Simulation summary

Formula & Symmetry & System & Functional & Binding energy (positive if they attract) (Fermi level at mid-gap) [eV] \\
\hline
monoclinic HfO2 & P21/c & Ba on Hf's site next to Si on Hf's site & HSE06 & 1.39 \\